DFT results

One CO2 molecule in As2Se3 glass (most stable site in a single supercell, center 3.07 Å from the nearest unperturbed host atom, shortest guest–host distance d(O–Se) = 3.29 Å, static) was studied in r²SCAN+rVV10 (remark: a learned potential made the glass), where its total Bader charge of the molecule equals -0.08 e, its r_max (longest bond in the molecule) equals 1.171 Å, its largest atomic displacement u_max (glass atoms only) equals 0.34 Å and its energy cost of deforming the glass equals 0.04 eV.
Within r²SCAN+rVV10, one N2 molecule in amorphous WO3 (at one cell's lowest site, centred 2.48 Å from the nearest atom of the undisturbed glass, closest contact N to W 2.66 Å, at rest) (remark: a learned potential made the glass; bonds of the glass change; its cells are open ones, with large voids; counted from a lower form of the glass) is found to have a total Bader charge of the molecule of 0.02 e, an internuclear distance of the molecule's bond of 1.111 Å, a largest atomic displacement u_max (glass atoms only) of 0.53 Å and an energy cost of deforming the glass of 0.12 eV.
One H2O molecule in CaMgSi2O6 glass (most stable site in a single supercell, center 2.16 Å from the nearest unperturbed host atom, shortest guest–host distance d(H–O) = 1.51 Å, static) was studied in r²SCAN+rVV10 (remark: a learned potential made the glass; bonds of the glass change; for the intact gas, which may also react with the glass), where its total Bader charge of the molecule equals -0.06 e, its r_max (longest bond in the molecule) equals 1.026 Å, its largest atomic displacement u_max (glass atoms only) equals 0.40 Å and its energy cost of deforming the glass equals 0.47 eV.
Within r²SCAN+rVV10, one H2O molecule in GeO2 glass (most stable site in a single supercell, center 2.4 Å from the nearest unperturbed host atom, shortest guest–host distance d(H–O) = 1.77 Å, static) (remark: a learned potential made the glass) is found to have a total Bader charge of the molecule of 0.07 e, a r_max (longest bond in the molecule) of 0.990 Å, a largest atomic displacement u_max (glass atoms only) of 0.33 Å and an energy cost of deforming the glass of 0.58 eV.
One triplet O2 molecule in amorphous SiO_x network with stoichiometry x = 1.5 (represented by Si44O66) (at one cell's bottleneck, in a ring of 7 Si and 5 O atoms, centred 2.14 Å from the nearest atom of the undisturbed glass, closest contact O to O 2.55 Å, at the transition state) was studied in r²SCAN+rVV10 (remark: the glass is a bond-switching model; the search can miss sites where the gas takes an electron or reacts), where its total Bader charge of the molecule equals -0.05 e, its on-molecule spin as a fraction of the free-molecule spin (S/S_free) equals 0.98, its internuclear distance of the molecule's bond equals 1.227 Å, its largest atomic displacement u_max (glass atoms only) equals 0.38 Å and its energy cost of deforming the glass equals 0.27 eV.
One CH4 molecule in GeS2 glass (most stable site in a single supercell, center 3.81 Å from the nearest unperturbed host atom, shortest guest–host distance d(H–S) = 3.12 Å, static) was studied in r²SCAN+rVV10 (remark: a learned potential made the glass), where its total Bader charge of the molecule equals -0.01 e, its r_max (longest bond in the molecule) equals 1.093 Å, its largest atomic displacement u_max (glass atoms only) equals 0.05 Å and its energy cost of deforming the glass equals 0.00 eV.
One H2 molecule in ZrSiO4 glass (at one cell's bottleneck, in a ring of 5 Zr, 4 Si and 9 O atoms, centred 2.04 Å from the nearest atom of the undisturbed glass, closest contact H to O 2.17 Å, at the transition state) was studied in r²SCAN+rVV10 (remark: a learned potential made the glass), where its total Bader charge of the molecule equals 0.00 e, its internuclear distance of the molecule's bond equals 0.739 Å, its largest atomic displacement u_max (glass atoms only) equals 0.29 Å and its energy cost of deforming the glass equals 0.22 eV.
Within r²SCAN+rVV10, one triplet O2 molecule in BSG oxide with a 4:15 B-to-Si atomic ratio (simulation cell Si30B8O72) (at one cell's bottleneck, in a ring of 7 Si, 3 B and 10 O atoms, centred 2.49 Å from the nearest atom of the undisturbed glass, closest contact O to O 2.65 Å, at the transition state) (remark: the glass is a bond-switching model; the search can miss sites where the gas takes an electron or reacts) is found to have a total Bader charge of the molecule of -0.02 e, an on-molecule spin as a fraction of the free-molecule spin (S/S_free) of 0.99, an internuclear distance of the molecule's bond of 1.226 Å, a largest atomic displacement u_max (glass atoms only) of 0.26 Å and an energy cost of deforming the glass of 0.11 eV.
Within r²SCAN+rVV10, one H2O molecule in Nb2O5 glass (TS geometry at one supercell's bottleneck, centred 1.93 Å from the nearest atom of the empty host, with a closest H–O contact of 1.69 Å) (remark: a learned potential made the glass; for the intact gas, which may also react with the glass) is found to have a total Bader charge of the molecule of 0.06 e, a r_max (longest bond in the molecule) of 0.981 Å, a largest atomic displacement u_max (glass atoms only) of 0.46 Å and an energy cost of deforming the glass of 1.20 eV.